[DFT-r2SCAN] CaY4GaS4 [I4/m], (001) surface (remark: on (001), N next to Ca and Y, H to Ga and Y): DFT-r2SCAN energy of side-by-side NH3 dissociation products = -1.09 eV
[DFT-r2SCAN] Zr5C3N2(10-110) surface [R-3m] (remark: on (1 0 −1 10), N next to Zr, H to C): DFT-r2SCAN energy of side-by-side NH3 dissociation products = -0.69 eV
[DFT-r2SCAN] Ca6PbSiO2(110) surface [Fm-3m] (remark: on (110), N next to Ca, H to O): DFT-r2SCAN energy of side-by-side NH3 dissociation products = -0.76 eV
[DFT-r2SCAN] Y2HfN3(10-12) surface [P-3m1] (remark: on (10−12), N next to Y, H to N): DFT-r2SCAN energy of side-by-side NH3 dissociation products = -1.00 eV
[DFT-r2SCAN] Sc3Ni13B2(0001) surface [P6/mmm] (remark: on the ScNi2 side of (0001), next to Ni and Sc): DFT-r2SCAN energy of side-by-side NH3 dissociation products = -1.87 eV
[DFT-r2SCAN] Sc2CO(100) surface [Fd-3m] (remark: on (100), N next to Sc, H to C): DFT-r2SCAN energy of side-by-side NH3 dissociation products = -1.64 eV